First-principles data

According to optB88-vdW//rev-vdW-DF2, the reaction COH* → OH* + C* on Co/Si-terminated CoSi2(110) (remark: not checked against measurements) has a ΔE of reaction with adsorbates at infinite separation of -0.91 eV. At the r2SCAN+rVV10//rev-vdW-DF2 level, the dissociation of NH2* into NH* and H* on the Si-terminated TiSi(210) surface (lattice parameters b < c < a) (remark: not checked against measurements) shows a ΔE of reaction with adsorbates at infinite separation of -0.47 eV. According to RPBE//rev-vdW-DF2, the dissociation of Mo(NH2)(OH)* into Mo(NH2)* and OH* on Mo/N-terminated β-Mo2N(001) (remark: this method puts whole depositions too far uphill; the program warned about an electronic state) has a ΔE of reaction with adsorbates at infinite separation of 1.20 eV. At the RPBE//rev-vdW-DF2 level, the reaction Rh(CH2CHCH2)* + H* → Rh* + CH3CHCH2* on Si-terminated MnP-type RhSi(011) (axes b < a < c) (remark: this method puts whole depositions too far uphill) shows a ΔE of reaction with adsorbates at infinite separation of 0.72 eV. At the HSE06-D3(BJ)//r2SCAN+rVV10 level, the reaction BH2* → BH* + H* (decomposition of an adsorbed fragment; the group's H moves to a surface Si atom that is three or more bonds from its site, and its B atom bonds to a surface Ge atom that is bonded to its site) at the two atoms of one dimer (Ge-BH2 and Ge-H) on otherwise clean Si(001)-2×1 (2.36 nm² cell) (remark: not checked against measurements; the surface rearranged as it relaxed) shows a best-site reaction energy to the product, among the sites sampled of -0.83 eV. At the r2SCAN+rVV10 level, the reaction AlMe3 → C3H8Al* + H* (by C-H scission; AlMe3 = trimethylaluminium) at a full inhibitor layer of butanethiol (bound by BuSH → C4H9S* + ½ H2; 5.7 per nm²), less one molecule per cell, on bare Ru(0001) (1.57 nm² cell) (remark: not checked against measurements; other bonds change too) shows a reaction energy before product desorption, relative to the separated reactants of -1.69 eV. At the rev-vdW-DF2 on r2SCAN+rVV10 geometries level, the reaction Al-O + NH3 → Al-NH2 + H-O of one molecule with one Al-O bond in HfAl2O5 (amorphous) (3-bond average, typical sites) (remark: the same calculation in r2SCAN+rVV10 missed its lab check on reaction energies; a learned potential made the glass; the search is unsure in glasses with a metal; at some sites the attacked bond doesn't fully break) shows a ΔEr with respect to the isolated gas molecule and the empty glass host (exothermic if < 0) of 1.90 eV. According to rev-vdW-DF2//r2SCAN+rVV10, the reaction [C4H12NSi]* + Ru(tmm)(CO)3 → [C4H12NSi]Ru(tmm)(CO)2* + CO (Ru(tmm)(CO)3 = tricarbonyl(trimethylenemethane)ruthenium) at a full inhibitor layer of bis(dimethylamino)dimethylsilane (bound by SiMe2(NMe2)2 + H* → SiC4H12N* + C2H7N; 0.7 per nm²) on methylated a-SiO2 (SiOCH model) with 2.8 Si-CH3 and 1.4 OH per nm² (supercell area of 1.45 nm²) (remark: not checked against measurements; one patch of a glass that a learned potential made; the slab may have a lower form) has a reaction energy before product desorption, relative to the separated reactants of 0.66 eV and a ΔE, separated reactants → separated products of 0.83 eV. According to optB88-vdW//rev-vdW-DF2, loss of one Cl atom from adsorbed SiH2Cl to the surface, forming SiH2* and Cl*, on Si-terminated TaSi2(10-12) (remark: not checked against measurements) has a ΔE of reaction with adsorbates at infinite separation of -0.44 eV. According to r2SCAN+rVV10//rev-vdW-DF2, the reaction Cu(cyclo[CCH2CH2CHCHCH2CH2CH])(hfac)* → Cu(hfac)* + cyclo[CCH2CH2CHCHCH2CH2CH]* on Al-terminated θ-CuAl2(001) (hfac: hexafluoroacetylacetonate) (remark: this method puts whole depositions too far uphill; the surface itself rearranges) has a ΔE of reaction with adsorbates at infinite separation of -0.46 eV. According to optB88-vdW//r2SCAN+rVV10, the reaction HfCl4 → HfCl3* + Cl* at a full inhibitor layer of aniline (bound by aniline + OH* → C6H6N* + H2O; 3.8 per nm²) on amorphous-like RuO2 layer on Ru(0001) with 3.8 surface OH per nm² (modelling Ru's native oxide) (supercell area of 1.57 nm²) (remark: not checked against measurements; its electronic state is in doubt; one patch of a glass that a learned potential made; other bonds change too) has a reaction energy before product desorption, relative to the separated reactants of -0.65 eV. According to rev-vdW-DF2, C2H2* dissociation to 2 CH* on Ir(211) (remark: not checked against measurements) has a ΔE of reaction with adsorbates at infinite separation of -0.18 eV. At the RPBE//r2SCAN+rVV10 level, the reaction MoCl3* → MoCl2* + Cl* (further dissociation; following MoCl5 → MoCl4* + Cl* and then MoCl4* → MoCl3* + Cl*; the grafted Mo is bonded to five Co of the surface) on bare Co(0001) surface (surface supercell of 0.84 nm²) (remark: not checked against measurements; the initial surface has a lower form; the reference surface isn't in its lowest form) shows a net energy change on reaction, ΔE of -0.02 eV and a best-site reaction energy to the product, among the sites sampled of -0.20 eV. At the rev-vdW-DF2 level, CH3C(N)NCO* → CH3CN* + NCO* on Cu(111) (remark: not checked against measurements) shows a ΔE of reaction with adsorbates at infinite separation of -0.10 eV. At the r2SCAN+rVV10 level, the reaction Si(nBu)(OH)3 → C4H11O3Si* + H* (by O-H scission; Si(nBu)(OH)3 = butyltrihydroxysilane) on bare Mo(110) surface (supercell area of 1.12 nm²) (remark: not checked against measurements) shows a reaction energy before product desorption, relative to the separated reactants, with the surface annealed of -3.56 eV. According to rev-vdW-DF2 on r2SCAN+rVV10 geometries, the reaction Si-O + H2O → Si-OH + H-O of one molecule with one Si-O bond in amorphous SiOCN with 11 at.% H (Si40O40N18C10H14 model) (minimum from a search over such bonds) (remark: the same calculation in r2SCAN+rVV10 missed its lab check on reaction energies; the glass is a bond-switching model) has a ΔEr with respect to the isolated gas molecule and the empty glass host (exothermic if < 0) of -0.85 eV. At the optB88-vdW//rev-vdW-DF2 level, the reaction of adsorbed Ta(CH3O)2 with adsorbed H to form adsorbed Ta(CH3O) and CH3OH on the N-terminated (10-11) surface of ε-TaN (remark: this method puts whole depositions too far uphill) shows a ΔE of reaction with adsorbates at infinite separation of 1.80 eV. At the rev-vdW-DF2 level, the reaction Rh(Me-amd)(CO)2* → Rh(CH3NC(CH3)NCH2)(CO)2* + H* on Al/Rh-terminated RhAl(110) (Me-amd: N,N'-dimethylacetamidinate) (remark: this method puts whole depositions too far uphill) shows a ΔE of reaction with adsorbates at infinite separation of -0.17 eV. At the r2SCAN+rVV10 level, the reaction GaMe3 → C3H8Ga* + H* (by C-H scission, with the H going to the surface's N; GaMe3 = trimethylgallium) on TiN(100) (clean surface) (supercell area of 1.16 nm²) (remark: not checked against measurements) shows a reaction energy before product desorption, relative to the separated reactants of -0.26 eV. At the r2SCAN+rVV10//rev-vdW-DF2 level, the reaction cod* → cyclo[CCH2CH2CHCHCH2CH2CH]* + H* on Rh(211) (cod: 1,5-cyclooctadiene) (remark: not checked against measurements; the slab's lower magnetic state isn't used) shows a ΔE of reaction with adsorbates at infinite separation of -0.31 eV. At the optB88-vdW//rev-vdW-DF2 level, Sc(CH3)Cl2* → ScCl2* + CH3* on Al/Sc-terminated Al3Sc(111) (remark: this method puts whole depositions too far uphill) shows a ΔE of reaction with adsorbates at infinite separation of 0.11 eV. According to rev-vdW-DF2, the dissociation of adsorbed CH3 into adsorbed CH2 and H on the Al/Ir-terminated IrAl(110) surface (remark: not checked against measurements) has a ΔE of reaction with adsorbates at infinite separation of -0.05 eV. At the PBE0-D3(BJ) on r2SCAN+rVV10 geometries level, the reaction Si-O + H2O → Si-OH + H-O of one molecule with one Si-O bond in Si2N2O (amorphous) (attack at the Si of one SiO3N1 unit, 1.63 Å bond picked for low saddle-point energy, leaving O shared by 2 Si with a bridging angle of 122°) (remark: the same calculation in r2SCAN+rVV10 missed its lab check on reaction energies; a learned potential made the glass; the attacked bond doesn't fully break) shows a ΔEr with respect to the isolated gas molecule and the empty glass host (exothermic if < 0) of -0.53 eV. At the r2SCAN+rVV10 level, the reaction [C4H9S]* + HfCp2Me2 → Me* + [C4H9S]Hf(C5H5)2Me (HfCp2Me2 = bis(cyclopentadienyl)dimethylhafnium) at a full inhibitor layer of butanethiol (bound by BuSH + OH* → C4H9S* + H2O; 3.3 per nm²) on a-HfO2 (6.7 OH/nm²) (supercell area of 1.19 nm²) (remark: not checked against measurements; one patch of a glass that a learned potential made; the separated products may be too high) shows a ΔE, separated reactants → separated products of 0.34 eV. At the HSE06-D3(BJ)//r2SCAN+rVV10 level, the reaction Ru(dmpd)2 → C14H21Ru* + H* (by C-H scission; Ru(dmpd)2 = bis(2,4-dimethylpentadienyl)ruthenium) on Cu2O(100) with 5.6 bridging OH per nm² (a model of copper's native oxide) (1.43 nm² cell) (remark: not checked against measurements) shows a reaction energy before product desorption, relative to the separated reactants of 0.26 eV. At the RPBE//rev-vdW-DF2 level, the elementary step CCC* → C2* + C* on the Ru/Si-terminated (110) surface of RuSi in the CsCl structure (remark: not checked against measurements) shows a ΔE of reaction with adsorbates at infinite separation of 0.36 eV. According to r2SCAN+rVV10, the reaction Si-H* + SiMe3(NMe2) → Si-SiMe3* + HNMe2 (SiMe3(NMe2) = (dimethylamino)trimethylsilane) on (0001)-oriented β-Si3N4 surface exposing 6.0 Si-H sites/nm² and 6.0 NH sites/nm² (supercell area of 1.50 nm²) (remark: not checked against measurements) has a reaction energy before product desorption, relative to the separated reactants of 0.12 eV, a ΔE, separated reactants → separated products of 0.57 eV and an energy required to desorb the gaseous product of 0.45 eV. At the optB88-vdW//rev-vdW-DF2 level, the reaction Al(CH3CH(CH2)CH3)F* → AlF* + CH3CH(CH2)CH3* on Al/Ni-terminated NiAl(110) (remark: this method puts whole depositions too far uphill) shows a ΔE of reaction with adsorbates at infinite separation of 0.81 eV. According to r2SCAN+rVV10//rev-vdW-DF2, the dissociation of CH2CHC* into CHCHC* and H* on the Si-terminated HfSi(210) surface (lattice parameters b < c < a) (remark: not checked against measurements) has a ΔE of reaction with adsorbates at infinite separation of 0.17 eV. At the r2SCAN+rVV10//rev-vdW-DF2 level, bond scission in adsorbed SiIN(CH3)2 yielding SiN(CH3)2* + I* on the Si/Ti-terminated (131) plane of the C54 polymorph of TiSi2 (Miller indices for a < b < c) (remark: not checked against measurements; a bond is so stretched that an adsorbate may be little more than its pieces) shows a ΔE of reaction with adsorbates at infinite separation of -0.31 eV. According to r2SCAN on r2SCAN+rVV10 geometries, the reaction Hf-N + HF → Hf-F + H-N of one molecule with one Hf-N bond in Hf2Si2O5N2 (amorphous) (3-bond average, typical sites) (remark: the same calculation in r2SCAN+rVV10 missed its lab check on reaction energies; a learned potential made the glass; the search is unsure in glasses with a metal; many such bonds gave no path; at some sites the attacked bond doesn't fully break) has a ΔEr with respect to the isolated gas molecule and the empty glass host (exothermic if < 0) of -0.52 eV. According to RPBE//rev-vdW-DF2, the dissociation of adsorbed CH3CCH2 into adsorbed CH3CCH and H on the Co/Si-terminated CoSi(100) surface (remark: not checked against measurements) has a ΔE of reaction with adsorbates at infinite separation of 0.71 eV.